Calculated properties

tetragonal KTlH2I4 [I422] by GGA-PBEsol -> computed smallest direct gap 3.091 eV